DFT results

The Zn–vacancy complex (Zn_{Ga}–V_{As}) in zincblende GaAs (charge +1, spin 1/2, about Cs symmetry, nucleus: As with 4 Ga at 2.45 to 2.47 Å, 2.46 Å from the atom with the most spin, mean of 2 alike) was studied in PBEsol on HSE06 geometries (remark: this charge is never the stable one; the isotropic part lacks core polarization; in a test radical the isotropic part was over 25% off the all-electron value), where its isotropic ⁷⁵As hyperfine coupling a equals 15.9 MHz and its axial ⁷⁵As hyperfine coupling b (A∥ = a + 2b) equals 11.3 MHz.